RPBE//rev-vdW-DF2 predicts that CO* on Si-terminated CoSi2(111) (remark: the same calculation in rev-vdW-DF2 missed its lab check) has an energy of adsorption (negative = exothermic) of -1.16 eV and a formation energy taking CH4(g), H2O(g) and H2(g) as reference states of 1.56 eV.
PBEsol (partly with r2SCAN force constants) + T-matrix and Boltzmann transport gives a Ge-on-C substitution in 4H-silicon carbide (4H, hex. C site, net charge +1, 1 unpaired spin, 1E+20 defects/cc, excl. free-carrier scattering, orientation avg.) (remark: the same calculation in r2SCAN missed its lab check on dopants that give free carriers; the defect's scattering is probably a little low; leaves out scattering by the defect's spin or reorientation; rough, as its electronic state depends on the k-points; sensitive to a small gap between the defect's levels) a lattice thermal conductivity at 300 K with a boundary scattering length of 20 nm of 22.2 W/(m·K), a lattice thermal conductivity at 300 K with a boundary scattering length of 100 nm of 42.8 W/(m·K) and a lattice thermal conductivity at 300 K with a boundary scattering length of 1000 nm of 68.8 W/(m·K).